Formula  Case  Theory  Remark  Result
an O vacancy with added S near the interface of amorphous SiO2 on amorphous InGaZnO4 (model 2)  1.3 Å into the amorphous InGaZnO4 from interface 2  HISS  one site in one model; the passivant doesn't stay bonded at the defect; includes a wider rearrangement of the stack; an unsure charge correction; its depth differs with its charge; the same calculation in HSE06 missed its lab check  (+6/+4) charge transition level above the VBM of amorphous InGaZnO4 2.25 eV
oxygen vacancy with incorporated selenium near the interface between amorphous Al2O3 and the amorphous InGaZnO4 beneath it  z = 0.2 Å into amorphous InGaZnO4, with z = 0 at interface 1  TASK  one site in one model; a metastable level in HSE06; the glass itself may hold the carrier; the passivant doesn't stay bonded at the defect; includes a wider rearrangement of the stack; its depth differs with its charge; the same calculation in HSE06 missed its lab check  (+5/+4) charge transition level above the VBM of amorphous InGaZnO4 0.29 eV